First-principles data

crystal; symmetry; method; remark; electron band mass [m_0]
FrCs₂I₃Br₆; C2/m; PBEsol; -; 0.65
HfSnSSe₃; Cm; r2SCAN+rVV10; doubtful; 0.40
ordered GaP₀.₈As₀.₂; I-4m2; LDA; doubtful; 0.25
W2Se3Te; P-6m2; r2SCAN+D3(BJ); doubtful; 0.46
Zn₄HgSeTe₄; I-4; r2SCAN; -; 0.09
LuAuO2; P63/mmc; LDA; -; 0.43
KIrSe₂; P-3m1; GAM; -; 0.37
Mo₃S₅Te; Cm; r2SCAN+D3(BJ); -; 0.72
Li₄BaAs₂; R-3m; MVS; -; 0.45
Ba₂SrCl₆; P-62m; LDA; -; 0.55
Ca₂SeH₂; P-3m1; BEEF-vdW; -; 0.62
MgCd₂Hg₃Te₆; P3m1; r2SCAN; doubtful: the gap is so narrow that the bands may be inverted; 0.03